With DFT-PBEsol, we obtain for RbPbBr3 [Pnma] a cell volume per atom of 34.7 A^3/atom. Calculations on TiWAl6 [C2/m] with EAM (force field) (remark: doubtful: it relaxed to a cell whose proportions differ from the given one's by over 8%) yield a cell volume per atom of 16.8 A^3/atom. Calculations on CoIrPt4 [Cmmm] with DFT-PBEsol yield a magnetic moment per atom of 0.51 μ_B/atom. With DFT-PBEsol, we obtain for WTiCrC3 [P-6m2] (0% unlike-species pairs, P-6m2 ordering) an average DOS within approximately ±0.4 eV of the Fermi level of 0.478 states/eV per atom, a spin polarization ratio near the Fermi energy of 5.13 %, a largest atomic spin magnetic moment of 0.076 μB and an energy relative to the P3m1 ordering of 4.850 meV/atom.